compound & space group & system & functional & remark & result \\
\hline
CeMn₂Ge₄O₁₂ & P4/nbm, no. 125 & interstitial Mg (Mgᵢ) & r²SCAN+U & with one Mn atom pushed out of its site & effective volume of one added magnesium atom 7.0 Å^3 \\
Zn₃Te₂Se & Cc, no. 9 & interstitial Mg (Mgᵢ) & r²SCAN+rVV10 & - & effective volume of one added magnesium atom 29.2 Å^3; total magnetic moment of the cell with one extra Mg atom relative to the pristine cell 0.00 μ_B \\
SrNb8O14 & Pbam & interstitial Mg & r2SCAN & - & effective volume of one added magnesium atom 12.6 Å^3; total magnetic moment of the cell with one extra Mg atom relative to the pristine cell 0.00 μ_B \\
HfZr2N4 & Cmcm & interstitial Mg & r2SCAN & - & effective volume of one added magnesium atom 11.4 Å^3; total magnetic moment of the cell with one extra Mg atom relative to the pristine cell 0.00 μ_B \\